Calculated properties

BiSb3STe3Se2 [No. 8] | PBE+D3(BJ) | formation energy from the elements: -0.16 eV atom⁻¹
(010) ordered PbS0.8Se0.2 surface [No. 71], 8.9 Å film | PBEsol | average nearest-neighbor distance ⟨d_NN⟩: 2.875 Å | slab thickness between the outermost nuclei: 5.991 Å | smallest interatomic separation: 2.836 Å
Sr2ZrSnO6 [P4/mmm] | LDA | atomic volume: 13.3 Å³/atom
PtSeTe [No. 156], Te_Pt^{0} center, 27-atom cell | PBE (remark: doubtful) | D(E) averaged from about 0.4 eV below to about 0.4 eV above E_F: 0.355 states/eV per atom
(111) L12 Zr3Al surface, 10.1 Å film | r²SCAN | work function φ: 4.10 eV
Zr2CN [P4/mmm] | r²SCAN+SOC | D(E) averaged from about 0.4 eV below to about 0.4 eV above E_F: 0.229 states/eV per atom
ordered Ba0.5Sr0.5TiO3 [No. 107] | r²SCAN | electron effective mass m*: 0.67 m_0
NiCu4 [No. 166] | EAM (force field) | atomic volume: 11.7 Å³/atom
(111) Ni surface, 10.2 Å film | MEAM (force field) | surface energy γ: 1.60 J/m² [lab value: Ni (Fm-3m): mean surface energy = 2.28 J/m²]
Hf3Si3N8 [No. 146] | PBEsol | harmonic mean of the directional hole effective masses: 1.548 m_0 | arithmetic mean of the Voigt and Reuss shear moduli: 73.20 GPa | Young's modulus (Voigt–Reuss–Hill average): 190.4 GPa | C11: 243.9 GPa | C12: 116.9 GPa | C13: 87.74 GPa
ordered ZnS0.5Se0.5 [No. 160] | rev-vdW-DF2 (remark: doubtful: it includes the strain energy of another functional's geometry) | formation energy from the elements: -0.78 eV atom⁻¹
(001) BaSeS3 surface [No. 11], 13.6 Å film | PBE0@PBE | ionisation energy: 5.91 eV